According to PBEsol, orthorhombic CV₂ (space group Pbcn, no. 60) (r2SCAN structure, axes a < c < b) has an average Fermi velocity of 2.30 ×10⁵ m/s.
According to r2SCAN, W substituting for Mo (W_Mo) in cubic Mo₃Si (space group Pm-3n, no. 223) has a ΔV_rel, 216-site supercell of 0.4 Å^3, a nearest defect atom–Mo distance of 2.46 Å and a QTAIM charge of the W defect atom of 0.09 e.
At the r2SCAN + T-matrix and Boltzmann transport level, the As interstitial (Asᵢ) in β-CSi (charge +5, no free-carrier scattering, 1e20 defects/cm³) (remark: this method missed its lab check on dopants that give free carriers; the defect's scattering is probably a little low; may not be converged in the phonon mesh) shows a lattice thermal conductivity reduction at 300 K of 62 % and an additional thermal resistivity at 300 K of 3.2 m K/kW.
According to harmonic transition-state theory on r2SCAN+rVV10//rev-vdW-DF2, the surface reaction SiCl₂N(CH₃)₂(a) → N(CH₃)₂(a) + SiCl₂(a) over Ni-terminated Ni₂Si(100) (δ phase, axes b < a < c) (remark: the same calculation in rev-vdW-DF2 missed its lab check on barriers) has a log10 of the forward rate constant in s⁻¹ at 200 °C of 2.3, a log10 of the forward rate constant in s⁻¹ at 300 °C of 4.3, a log10 of the forward rate constant in s⁻¹ at 400 °C of 5.6 and a log10 of the reverse rate constant in s⁻¹ at 300 °C, per site at unit coverages of 6.4.